hydrogen interstitial defect in a-In-W-O, In/W = 14/1 (structure 4, 156 atoms per cell) was studied in r2SCAN + transition-state theory (remark: a learned potential made the glass; not checked against measurements), where its H/D diffusivity ratio, DH/DD, at 100 °C equals 1.8, its H/D diffusivity ratio, DH/DD, at 200 °C equals 1.6, its H/D diffusivity ratio, DH/DD, at 300 °C equals 1.4 and its H/D diffusivity ratio, DH/DD, at 400 °C equals 1.4. hydrogen interstitial defect in a-In-Si-O, In/Si = 5/1 (structure 4, 155 atoms per cell) was studied in r2SCAN + transition-state theory (remark: a learned potential made the glass; not checked against measurements), where its H/D diffusivity ratio, DH/DD, at 100 °C equals 2.0, its H/D diffusivity ratio, DH/DD, at 200 °C equals 1.8, its H/D diffusivity ratio, DH/DD, at 300 °C equals 1.7 and its H/D diffusivity ratio, DH/DD, at 400 °C equals 1.6. Within r2SCAN + transition-state theory, hydrogen interstitial defect in a-In-Zn-O, In/Zn = 2/1 (structure 3, 168 atoms per cell) (remark: a learned potential made the glass; not checked against measurements) is found to have a H/D diffusivity ratio, DH/DD, at 100 °C of 1.1, a H/D diffusivity ratio, DH/DD, at 200 °C of 1.1, a H/D diffusivity ratio, DH/DD, at 300 °C of 1.1 and a H/D diffusivity ratio, DH/DD, at 400 °C of 1.2. hydrogen interstitial defect in a-In-Zn-O, In/Zn = 1/5 (structure 1, 150 atoms per cell) was studied in r2SCAN + transition-state theory (remark: a learned potential made the glass; not checked against measurements), where its H/D diffusivity ratio, DH/DD, at 100 °C equals 1.8 and its H/D diffusivity ratio, DH/DD, at 200 °C equals 1.6.